Simulation summary

YPt5Ge (P4/mmm) by r2SCAN meta-GGA -> ⟨q_Bader⟩(Y) 1.81 e, ⟨q_Bader⟩(Pt) -0.52 e, ⟨q_Bader⟩(Ge) 0.80 e
PuBr2Cl5 (C2/m) by r²SCAN+rVV10 -> ⟨q_Bader⟩(Pu) 2.23 e, ⟨q_Bader⟩(Br) 0.02 e, ⟨q_Bader⟩(Cl) -0.46 e
L12 TiZn3 (Pm-3m) by r2SCAN meta-GGA -> ⟨q_Bader⟩(Ti) 1.24 e, ⟨q_Bader⟩(Zn) -0.41 e
Mg2Pd4Pt2B (I4/mmm) by r2SCAN meta-GGA -> ⟨q_Bader⟩(Mg) 1.64 e, ⟨q_Bader⟩(Pd) -0.46 e, ⟨q_Bader⟩(Pt) -0.92 e, ⟨q_Bader⟩(B) 0.42 e